Calculated properties

Compound; Symmetry; Case; Method; Remark; Maximum zone-center phonon frequency (no LO-TO splitting) [cm-1]
MoNi2; Cmcm; -; SevenNet-l3i5 (machine-learned potential); without LO-TO splitting; 241
ordered Ge1.5Si1.5C; Pmm2; -; r2SCAN meta-GGA; without LO-TO splitting; 635
CdPb3S4; R3m; at 0.5 GPa; SevenNet-0 (machine-learned potential); without LO-TO splitting; 266
Bi2Te3-type In2Te3; R-3m; +1.2% uniaxial strain along [0001]; rVV10; without LO-TO splitting; 134
Pb2Si; P3m1; -; DFT (PBEsol); without LO-TO splitting; 278
BaLaH5; C2/c; -; DFT (PBEsol); without LO-TO splitting; 1165
PbZnSnS3; P3m1; -; PET-OMat-S (machine-learned potential); "doubtful: it relaxed to a cell whose proportions differ from the given one's by over 8%; without LO-TO splitting"; 273
Pb2TiSnO6; P4mm; -; MACE-MPA-0 (machine-learned potential); without LO-TO splitting; 738
BeCdGe2P4; I-4; -; DFT (PBEsol); without LO-TO splitting; 535
SnPt2S4Se2; P3m1; +1.5% uniaxial strain along [1-100]; rVV10; without LO-TO splitting; 308
Au2CrO2; P-3m1; +1% biaxial strain in the (0001) plane; HSE06 hybrid DFT; without LO-TO splitting; 597
CsCl-type CaPd; Pm-3m; -; PET-OMAD-S (machine-learned potential); without LO-TO splitting; 163
TaCo5; Cmmm; on the lattice of TaRh5; MACE-MPA-0 (machine-learned potential); without LO-TO splitting; 129
PbZrO3; P21/m; at 16 GPa; DFT (PBEsol); without LO-TO splitting; 692
K3Na6As2P; Immm; -1.5% biaxial strain in the (010) plane; HSE06 hybrid DFT; without LO-TO splitting; 209
Sc2HfTe4; Cmmm; +2% biaxial strain in the (001) plane; SevenNet-0 (machine-learned potential); without LO-TO splitting; 176
BaMg2AgAl; I4mm; -; HSE06 hybrid DFT; without LO-TO splitting; 256
TaV2Mo5; I4/mmm; on the lattice of TaNb2Mo5; HSE06 hybrid DFT; without LO-TO splitting; 298
ordered Hg0.25Zn0.75S0.75Te0.25; P3m1; -; PET-OMAD-S+D3(BJ) (machine-learned potential); without LO-TO splitting; 337
BAl4Sb5; I-4; -; MACE-MPA-0 (machine-learned potential); without LO-TO splitting; 395
Lu2CCl2; R-3m; at 4.5 GPa; SevenNet-l3i5+D3(BJ) (machine-learned potential); without LO-TO splitting; 471
GaBP2; P-4m2; -1.2% biaxial strain in the (110) plane; DFT (PBEsol); without LO-TO splitting; 684
AgCu5; P4/mmm; +1.5% uniaxial strain along [110]; DFT (PBEsol); without LO-TO splitting; 251
Sr4Pt; P2/m; on the lattice of Ba4Pt; PET-OMat-S (machine-learned potential); without LO-TO splitting; 115